- Sn3Pb2SeTe4 in C2/m: GAM calculated Eg 0.51 eV
- tetragonal Pt2PdFe in P4/mmm, +1.5% uniaxial strain along [110], other dimensions held: LDA near-Fermi-level density of states (DOS, window half-width ≈ 0.2 eV) 1.209 states/eV per atom, average band velocity magnitude at EF 2.554 10⁵ m/s, largest atomic spin magnetic moment 3.099 μ_B
- cubic Cd2Si in Fm-3m: HISS volume per atom 21.9 Å3/atom
- monoclinic HgCu2SiSe2Te2 in C2: HSE06 calculated Eg 0.85 eV
- orthorhombic Fr2S3 in Cmc2_1: PBEsol average electron effective mass 0.63 m₀
- tetragonal Zn2AgAu3 in P4/mmm, on the lattice of Au3AgCu2: HSE06 lowest optical-branch frequency at the BZ center (negative for an imaginary mode) 49.07 1/cm
- tetragonal tungsten diselenide (WSe2) in P4_2/mnm: OFR2 formation energy from the elements -0.13 eV per atom; vs experimental value: WSe2 (P63/mmc): formation enthalpy = -185.5 kJ/mol (powder, 298.15 K, fluorine combustion calorimetry)
- tetragonal GaYLi2Te4 in I-4: LDA volume per atom 31.4 Å3/atom
- rhombohedral Sn2Ag in R-3m: r2SCAN near-Fermi-level density of states (DOS, window half-width ≈ 0.2 eV) 0.389 states/eV per atom, average band velocity magnitude at EF 10.60 10⁵ m/s
- Sc3SnO in Pm-3m: SCAN formation energy from the elements -1.66 eV per atom
- rhombohedral Sb2S2Se in R3m: PBEsol+D3(BJ) (remark: doubtful) hole eff. mass (directional harmonic avg.) 0.130 m₀
- tetragonal Fe2Pt2Co in I4mm: r2SCAN (remark: without LO-TO splitting) highest optical phonon frequency at Γ 290 1/cm